First-principles data

Cr2O5 (C2/m) / HSE06 / calculated Eg 3.19 eV
cubic Li2 Pt1 Te1 (No. 216) / HSE06 / calculated Eg 0.00 eV
Sr2(HF2)F5 (P-3m1) / r²SCAN / calculated Eg 2.52 eV
orthorhombic Ca1 F4 Sr1 (No. 31) / r²SCAN / calculated Eg 8.29 eV
BaGaH5 (Pmn21) / r²SCAN / calculated Eg 3.59 eV
CsCoS2 (I-42d) / r²SCAN / calculated Eg 0.00 eV
rhombohedral Ag1 Cl6 Nb1 (No. 148) / HSE06 / calculated Eg 2.47 eV
Cs2KP7 (Cm) / DD-RSH-CAM with spin-orbit coupling / calculated Eg 3.45 eV
tetragonal Au1 Cs1 Hg1 (No. 129) / r²SCAN / calculated Eg 0.29 eV
orthorhombic potassium tetrafluoromanganate(III) (KMnF4) (No. 43) / r²SCAN / calculated Eg 2.27 eV
rhombohedral Al1 Co1 H2 O4 (No. 166) / HSE06 / calculated Eg 4.58 eV
FeO (I4/m) / r2SCAN+U / calculated Eg 1.87 eV